Computed values

compound & symmetry & case & theory & remark & highest optical phonon frequency at Γ [cm⁻¹] \\
\hline
rhombohedral Hg2 Li2 P1 Sb1 & R3m, #160 & -1.5% strain along [1-100], no Poisson relaxation & DFT (PBEsol) & without LO-TO splitting & 307 \\
tetragonal La2 Sn1 Y1 & P4/mmm, #123 & - & PET-OMAD-S (machine-learned potential) & without LO-TO splitting & 145 \\
rhombohedral Mn3 Mo2 Si1 & R-3m, #166 & - & DFT (PBEsol) & without LO-TO splitting & 541 \\
rhombohedral In2 O6 Ti1 Zn1 & R3, #146 & - & DFT (r2SCAN) & without LO-TO splitting & 680 \\
tetragonal Al2 As1 In1 P2 & I-4m2, #119 & uniaxially strained by -1.2% along [110] & DFT (r2SCAN) & without LO-TO splitting & 432 \\
tetragonal Ba2 O1 P2 Sr2 & I4/mmm, #139 & (001) in-plane biaxial strain of -1% & DFT (PBEsol) & without LO-TO splitting & 361 \\
tetragonal C1 Hf2 N2 Zr1 & I4/mmm, #139 & - & PET-OMAD-S (machine-learned potential) & without LO-TO splitting & 615 \\
tetragonal H4 Rb2 Zn1 & I4/mmm, #139 & - & AM05 & without LO-TO splitting & 1052 \\
Al4BSb5 & R3m & - & DFT (r2SCAN) & without LO-TO splitting & 542 \\
tetragonal C2 Ge1 Si3 & I-4m2, #119 & - & PET-MAD-S 1.6 (machine-learned potential) & without LO-TO splitting & 773 \\
rhombohedral Cl3 Si1 & R-3, #148 & - & PBEsol+D3 & without LO-TO splitting & 605 \\
cubic Mn2NiGa & - & - & hybrid DFT (HSE06) & without LO-TO splitting & 261 \\
monoclinic C2 Mo2 Ta1 V1 & Cm, #8 & - & DFT (PBEsol) & without LO-TO splitting & 741 \\
trigonal Hf1 Pt1 S2 Se2 & P3m1, #156 & - & r2SCAN+D3(BJ) & without LO-TO splitting & 326 \\
Cs3RbTe2 & P-4m2 & +0.75% biaxial strain in the (001) plane & PET-OMat-S (machine-learned potential) & without LO-TO splitting & 72 \\
cubic Ag3 Pt1 & Pm-3m, #221 & (111) in-plane biaxial strain of +1% & hybrid DFT (HSE06) & without LO-TO splitting & 169 \\
Tl2HfBr2I4 & C2/m & - & DFT (r2SCAN) & without LO-TO splitting & 199 \\
Cu2In2Se3S & C2 & at 4 GPa & SevenNet-l3i5 (machine-learned potential) & without LO-TO splitting & 308 \\
monoclinic Cu2 Na2 Te4 Zr1 & C2/m, #12 & - & hybrid DFT (HSE06) & without LO-TO splitting & 192 \\
rhombohedral Au1 Ni1 Y1 Zn1 & R3m, #160 & - & SevenNet-l3i5 (machine-learned potential) & without LO-TO splitting & 198 \\
tetragonal K2 Li1 Na1 S2 & P-4m2, #115 & - & DFT (PBEsol) & without LO-TO splitting & 315 \\
orthorhombic Ca1 Ga1 Pt2 Sr1 & Imm2, #44 & - & PET-MAD-S 1.6 (machine-learned potential) & without LO-TO splitting & 205 \\
orthorhombic Ge2 Si5 Sn1 & Pmm2, #25 & (100) in-plane biaxial strain of -2.4% & DFT-LDA & without LO-TO splitting & 488 \\
monoclinic Ge4 Hf1 Lu1 & Pm, #6 & - & PET-OMAD-S (machine-learned potential) & without LO-TO splitting & 235 \\